Task: estimate the r2SCAN ΔSCF on r2SCAN+rVV10 geometries result for a Cl atom (bonded to Si of the surface; one of 2 alike) of reacted WCl6 (split into Cl4W (on Ni and Si) and 2 × Cl (on Si)) on pristine (010) facet of Pnma NiSi (smallest lattice constant b) (θ = 0.89 nm⁻²) (remark: its lab check passed, but had no case like this; the thin slab distorts; the surface is metastable, as it has a lower form; other products may be lower).
Answer: Cl 2p3/2 core-level binding energy relative to EF (calibrated against one experimental peak) 198.51 eV

Task: estimate the r2SCAN ΔSCF on r2SCAN+rVV10 geometries result for a Cl atom (in BClH2N; bonded to B) of the adsorbed product of the step N-BCl2* + NH3 → N-BCl(NH2)* + HCl (earlier: BCl3 binds at N-H and loses Cl as HCl) on NH2/NH-terminated β-Si3N4(0001) with 6.0 NH2 nm⁻² and 6.0 NH nm⁻² (θ = 0.67 nm⁻²) (remark: its lab check passed, but had no case like this; the product may have lower forms).
Answer: Cl 2p3/2 binding energy (referenced to the vacuum level of the adsorbate-free surface, calibrated to one measured line) 203.64 eV

Q: What does PBEsol ΔSCF on r2SCAN+rVV10 geometries give for a Cl atom (bonded to Hf) of intact adsorbed HfCl4 on pristine tungsten (110) substrate (θ = 0.88 nm⁻²) (remark: its lab check passed, but had no case like this; a charge-transfer final state, so the main line may lie higher)?
A: The Cl 2p3/2 core-level binding energy relative to EF (calibrated against one experimental peak) is 198.30 eV.

Q: What does r2SCAN ΔSCF on r2SCAN+rVV10 geometries give for a Cl atom (bonded to Al and 2 Ru of the surface) of reacted AlMe2Cl (split into C2H6Al (on Ru) and Cl (on Al and Ru)) on bare RuAl(110) (coverage 1.00 per nm²) (remark: its lab check passed, but had no case like this; other products may be lower)?
A: The Cl 2p3/2 core-level binding energy relative to EF (calibrated against one experimental peak) is 198.85 eV.

Task: estimate the PBEsol ΔSCF on r2SCAN+rVV10 geometries result for a Cl atom (in ClH2HfO2; bonded to Hf; accepting an H bond from O) of the adsorbed product of the step O-HfCl2(OH)* + H2O → O-HfCl(OH)2* + HCl (earlier: HfCl4 binds at O-H and loses Cl as HCl, then H2O replaces the grafted group's Cl with OH, releasing HCl) on α-cristobalite SiO2(101) with 4.9 Q³ silanols/nm² (θ = 0.61 nm⁻²) (remark: its lab check passed, but had no case like this; the product may have lower forms).
Answer: Cl 2p3/2 binding energy (referenced to the vacuum level of the adsorbate-free surface, calibrated to one measured line) 204.95 eV

Q: What does r2SCAN ΔSCF on r2SCAN+rVV10 geometries give for a Cl atom (bonded to Al of the surface; Cl-surface Al 2.09 Å) of the adsorbed product of the step MoO2Cl* → MoO2* + Cl* (earlier: MoO2Cl2 dissociates at its bond to Cl) on pristine aluminum (111) substrate (θ = 0.91 nm⁻²) (remark: its lab check passed, but had no case like this; the product may have lower forms)?
A: The Cl 2p3/2 core-level binding energy relative to EF (calibrated against one experimental peak) is 199.22 eV.

Q: What does r2SCAN ΔSCF on r2SCAN+rVV10 geometries give for a Cl atom (in Cl3Si; bonded to Si) of reacted SiCl4 (split into Cl3Si (on Rh) and Cl (on Rh)) on bare Rh(111) (coverage 1.01 per nm²) (remark: its lab check passed, but had no case like this; other products may be lower)?
A: The Cl 2p3/2 core-level binding energy relative to EF (calibrated against one experimental peak) is 199.14 eV.

Task: estimate the HSE06 ΔSCF on r2SCAN+rVV10 geometries result for a Cl atom (bonded to Si, and to Al of the surface) of intact adsorbed SiMe3Cl on pristine (0001) facet of α-phase Al2O3 (θ = 0.73 nm⁻²) (remark: its lab check passed, but had no case like this; at best metastable, as a reacted form is lower).
Answer: Cl 2p3/2 binding energy (referenced to the vacuum level of the adsorbate-free surface, calibrated to one measured line) 205.96 eV

Task: estimate the HSE06 ΔSCF on r2SCAN+rVV10 geometries result for a surface Cl atom (bonded to C of the adsorbate; 0.7 Å below the adsorbate-free surface's top heavy atom) beside reacted 3-hexyne (turned into C6H10Cl (with Cl from the slab, on Si)) on chlorine-passivated Si(100)-2×1 surface with a single Cl on every dimer atom (θ = 0.85 nm⁻²) (remark: other products may be lower).
Answer: Cl 2p3/2 binding energy (referenced to the vacuum level of the adsorbate-free surface, calibrated to one measured line) 205.10 eV

Task: estimate the RPBE ΔSCF on r2SCAN+rVV10 geometries result for a Cl atom (bonded to 3 Ir of the surface) of reacted InCl3 (split into Cl2In (on Ir) and Cl (on Ir)) on bare Ir(111) (coverage 0.98 per nm²) (remark: its lab check passed, but had no case like this; other products may be lower).
Answer: Cl 2p3/2 core-level binding energy relative to EF (calibrated against one experimental peak) 198.82 eV

Q: What does PBEsol ΔSCF on r2SCAN+rVV10 geometries give for a Cl atom (bonded to 3 Co of the surface; one of 2 alike) of reacted Cl2 (split into 2 × Cl (on Co)) on pristine cobalt (0001) substrate (θ = 1.19 nm⁻²) (remark: other products may be lower)?
A: The Cl 2p3/2 core-level binding energy relative to EF (calibrated against one experimental peak) is 198.73 eV.

Task: estimate the HSE06 ΔSCF on r2SCAN+rVV10 geometries result for a Cl atom (in Cl5Si2; bonded to Si; one of 4 alike) of reacted Si2Cl6 (split into Cl5Si2 (on O and Zn) and Cl (on Ga)) on bare amorphous InGaZnO4 substrate (θ = 0.86 nm⁻²) (remark: its lab check passed, but had no case like this; one small patch, and a learned potential made the glass; other products may be lower).
Answer: Cl 2p3/2 binding energy (referenced to the vacuum level of the adsorbate-free surface, calibrated to one measured line) 205.72 eV

Task: estimate the RPBE ΔSCF on r2SCAN+rVV10 geometries result for a Cl atom (bonded to 3 Ru of the surface) of reacted SiCl2 (split into ClSi (on Ru) and Cl (on Ru)) on pristine ruthenium (0001) substrate (θ = 0.99 nm⁻²) (remark: its lab check passed, but had no case like this; other products may be lower).
Answer: Cl 2p3/2 core-level binding energy relative to EF (calibrated against one experimental peak) 198.87 eV

Task: estimate the r2SCAN ΔSCF on r2SCAN+rVV10 geometries result for a Cl atom (bonded to Ta, and to Hf of the surface; Cl-Ta 2.48 Å, Cl-surface Hf 2.62 Å) of intact adsorbed TaCl5 on hydroxylated m-HfO2(-111) with terminal and bridging OH coverages of 2.3 and 2.3 nm⁻² (θ = 0.76 nm⁻²) (remark: its lab check passed, but had no case like this; a bond of the surface opens).
Answer: Cl 2p3/2 binding energy (referenced to the vacuum level of the adsorbate-free surface, calibrated to one measured line) 204.23 eV

Q: What does RPBE ΔSCF on r2SCAN+rVV10 geometries give for a Cl atom (bonded to 3 Ta of the surface) of reacted HCl (split into Cl (on Ta) and H (on Ta)) on pristine tantalum (110) substrate (θ = 0.81 nm⁻²) (remark: other products may be lower)?
A: The Cl 2p3/2 core-level binding energy relative to EF (calibrated against one experimental peak) is 199.80 eV.

Q: What does PBEsol ΔSCF on r2SCAN+rVV10 geometries give for a Cl atom (bonded to Al, and to Si of the surface; one of 2 alike) of intact adsorbed AlCl3 on bare CoSi2(111), ending in a Si-Co-Si trilayer (coverage 0.91 per nm²) (remark: its lab check passed, but had no case like this)?
A: The Cl 2p3/2 core-level binding energy relative to EF (calibrated against one experimental peak) is 199.06 eV.